DFT results

Calculations on ZnGaF5 in Immm, No. 71 (+1.5% uniaxial strain along [100]) with r2SCAN meta-GGA yield an electron effective mass of 0.45 m_e.
Calculations on CsYS2 in R-3m, No. 166 with HSE06 hybrid DFT yield an electron effective mass of 0.47 m_e.